With BEEF-vdW on rev-vdW-DF2 geometries, we obtain for an ordered monolayer of the carboxylic acid C7H5F9O2 (R-COOH → RCOO* + H*, R = 1H,1H,2H,2H-perfluorohexyl, H* on a surface anion) on bare anatase TiO2(101) (2.58 molecules per nm², 1 per cell) (remark: not checked against measurements) a SAM formation energy per molecule vs the unfunctionalized surface and gas-phase precursor (negative if exothermic) of -1.45 eV.

Calculations on the recoil ejection of Cl from the surface of ruthenium (0001) (clean starting surface, added chlorine coverage 15.9 nm⁻²) (0.76 nm² slab at 0 K, outermost Cl launched along the outward normal, 1 bond to substrate Ru) with r2SCAN meta-GGA (remark: this method missed its lab check on differences between elements' cohesive energies) yield an energy to remove a neutral Cl atom to infinity without relaxation of 2.71 eV.

With r2SCAN ΔSCF on r2SCAN+rVV10 geometries, we obtain for an F atom (bonded to C) of intact adsorbed CF2 on Mo(110), with half a layer of O in threefold hollows (2×1) (coverage 0.89 per nm²) (remark: not checked against measurements) a F 1s binding energy shift relative to F bonded to C in gas-phase CF2 (work function of the adsorbate-free surface added) of -4.76 eV, a F 1s BE shift, initial-state part (adsorbate-free surface WF added, reference: F bonded to C in gas-phase CF2) of -1.21 eV and a F 1s BE shift due to final-state effects, referenced to F bound to C in CF2 vapor (WF of the adsorbate-free surface added to the BE) of -3.55 eV.

With r2SCAN meta-GGA, we obtain for cleavage on the (110) plane of AlN (F-43m) (cut between atomic planes 1.54 Å apart, with Al and N outermost on both sides) an unrelaxed E_sep (opening δ = 0.15 Å) of 0.220 J/m^2, an unrelaxed E_sep (opening δ = 0.3 Å) of 0.736 J/m^2, an unrelaxed E_sep (opening δ = 0.45 Å) of 1.386 J/m^2, an unrelaxed E_sep (opening δ = 0.52 Å) of 1.705 J/m^2, an unrelaxed E_sep (opening δ = 0.6 Å) of 2.071 J/m^2 and an unrelaxed E_sep (opening δ = 0.8 Å) of 2.941 J/m^2.

With rev-vdW-DF2//r2SCAN+rVV10, we obtain for the reaction Cu(OiPr)* → Cu vacancy + Cu(OiPr)(g) at a top Cu atom (originally bonded to 3 Cl) on CuCl(110) (1.60 nm² cell) (remark: not checked against measurements; the whole slab distorted, so it may not be the real surface) a desorption energy of the volatile etch product of 3.04 eV.

With r2SCAN+rVV10, we obtain for the anatase polymorph of TiO2 doped substitutionally with 1 Dy (for Ti) and interstitially with 1 H per 16 formula units (Pm-symmetry configuration, lowest in energy of those found, stress σ = 0) (remark: not checked against measurements) a Dy-site ECoN of 5.9, a maximum displacement of dysprosium atoms from their ideal sites of 0.01 Å, a maximum displacement of oxygen atoms from their ideal sites of 0.56 Å, an average length of the bonds to hydrogen of 0.972 Å, a min. H bond length of 0.972 Å and a H-site ECoN of 1.

Calculations on the point defect Si_{i} in cubic boron arsenide (defect conc. 1E20/cm³, charge 0) with r2SCAN + T-matrix and Boltzmann transport (remark: this method missed its lab check; its structure depends on the supercell's size) yield a lattice thermal conductivity at room temperature with a boundary scattering length of 20 nm of 16.0 W/m-K, a lattice thermal conductivity at room temperature with a boundary scattering length of 100 nm of 34.3 W/m-K and a lattice thermal conductivity at room temperature with a boundary scattering length of 1000 nm of 51.8 W/m-K.

With RPBE//r2SCAN+rVV10, we obtain for the removal of one surface atom as ZnCl2(g) on restructured a-InGaZnO4 with OH groups after adsorption of 6.9 HCl molecules per nm² (1.16 nm² surface cell) (remark: not checked against measurements; a rebuilt layer, which a real surface needn't reach; an upper bound; one patch of a glass that a learned potential made) a lowest removal energy found among the sites, with any ligands supplied by the surface of 1.07 eV.